{"compound": "yttrium(III) oxide", "space_group": "R-3c, #167", "method": "DFT-LDA", "ΔE_f [eV per atom]": -3.92, "experiment": "Y2O3 (C): formation enthalpy = -1905.3 kJ/mol (298 K)"}
{"compound": "CsRb3S2", "space_group": "P-4m2, #115", "method": "rMS-RPBEl", "ΔE_f [eV per atom]": -0.99}
{"compound": "GaAl3N2Sb2", "space_group": "P3m1, #156", "method": "r²SCAN+D3(BJ)", "remark": "doubtful: it includes the strain energy of another functional's geometry", "ΔE_f [eV per atom]": -0.31}
{"compound": "K2ThSnSeS3", "space_group": "Pm, #6", "method": "PET-OMat-S (machine-learned potential)", "ΔE_f [eV per atom]": -1.37}
{"compound": "Ni3PdZn4As4", "space_group": "P-43m, #215", "method": "MACE-MPA-0 (machine-learned potential)", "ΔE_f [eV per atom]": -0.25}
{"compound": "W3Cr", "space_group": "Fm-3m, #225", "method": "AM05", "ΔE_f [eV per atom]": 0.06}
{"compound": "Zr2PdBi3", "space_group": "P-4m2", "method": "HSE", "ΔE_f [eV per atom]": -0.46}
{"compound": "Sc2InO", "space_group": "R-3m, #166", "method": "GGA-PBEsol", "ΔE_f [eV per atom]": -1.78}
{"compound": "lithium tetrafluoroaurate", "space_group": "I4/mcm, #140", "method": "GGA-PBEsol", "ΔE_f [eV per atom]": -1.69}
{"compound": "AlGa3S6", "space_group": "P1, #1", "method": "HSE", "ΔE_f [eV per atom]": -0.89}
{"compound": "Zn4S2SeTe", "space_group": "Cm, #8", "method": "DFT-LDA", "ΔE_f [eV per atom]": -0.70}
{"compound": "CuRh2Al4", "space_group": "Cmmm", "method": "rSCAN", "remark": "doubtful: it includes the strain energy of another functional's geometry", "ΔE_f [eV per atom]": -0.75}
{"compound": "NaC2S2", "space_group": "C2/m", "method": "GGA-PBEsol", "ΔE_f [eV per atom]": -0.08}
{"compound": "Mg3PtAu2", "space_group": "P4/mmm, #123", "method": "MACE-MPA-0 (machine-learned potential)", "ΔE_f [eV per atom]": -0.68}
{"compound": "Ta2CAs", "space_group": "R3m, #160", "method": "HSE", "ΔE_f [eV per atom]": -0.68}
{"compound": "Ti4NiPt3Ge4", "space_group": "P-43m, #215", "method": "r²SCAN", "ΔE_f [eV per atom]": -0.91}
{"compound": "CuTi2Sb2P", "space_group": "Cm, #8", "method": "r²SCAN", "ΔE_f [eV per atom]": -0.37}
{"compound": "InAl3As2Sb2", "space_group": "Cm, #8", "method": "PET-MAD-S 1.6 (machine-learned potential)", "ΔE_f [eV per atom]": -0.35}
{"compound": "SnPb4Se4Te", "space_group": "R3m", "method": "optB86b-vdW", "ΔE_f [eV per atom]": -0.53}
{"compound": "MnIn4", "space_group": "Im-3m, #229", "method": "DFT-LDA", "remark": "doubtful: it includes the strain energy of another functional's geometry", "ΔE_f [eV per atom]": 0.07}
{"compound": "SrZnSb", "space_group": "P63/mmc", "method": "r²SCAN+rVV10", "ΔE_f [eV per atom]": -0.68}
{"compound": "Au2SnSSe2", "space_group": "Cmc21", "method": "DFT-LDA", "remark": "doubtful: it includes the strain energy of another functional's geometry", "ΔE_f [eV per atom]": -0.04}
{"compound": "ScCu2", "space_group": "P6/mmm, #191", "method": "GGA-PBEsol", "ΔE_f [eV per atom]": -0.19}
{"compound": "SrCd2H6", "space_group": "P-31m, #162", "method": "PET-OMat-S+D3(BJ) (machine-learned potential)", "ΔE_f [eV per atom]": 0.01}
{"compound": "tribarium diarsenide", "space_group": "P-3m1, #164", "method": "RPA@r²SCAN", "remark": "doubtful: it includes the strain energy of another functional's geometry", "ΔE_f [eV per atom]": -1.25}
{"compound": "Sn2Pb4SiO8", "space_group": "I-4m2", "method": "SOGGA11", "remark": "doubtful: it includes the strain energy of another functional's geometry", "ΔE_f [eV per atom]": -1.20}
{"compound": "Sc2Tl2SSe3", "space_group": "P3m1, #156", "method": "DFT-LDA", "ΔE_f [eV per atom]": -1.31}
{"compound": "CdZn3SeS2Te", "space_group": "Cm, #8", "method": "r²SCAN+rVV10", "remark": "doubtful: it includes the strain energy of another functional's geometry", "ΔE_f [eV per atom]": -0.72}
{"compound": "Y2Mn2CoNiGe4", "space_group": "C222, #21", "method": "optB88-vdW", "remark": "doubtful: it includes the strain energy of another functional's geometry", "ΔE_f [eV per atom]": -0.54}
{"compound": "TiHf3B4", "space_group": "Pmm2, #25", "method": "PET-OMAD-S (machine-learned potential)", "ΔE_f [eV per atom]": -0.81}
{"compound": "Sc3Tl2InSe6", "space_group": "C2/m", "method": "r²SCAN+rVV10", "ΔE_f [eV per atom]": -1.43}
{"compound": "La2RhZnC", "space_group": "P4/mmm, #123", "method": "GGA-PBEsol", "ΔE_f [eV per atom]": -0.32}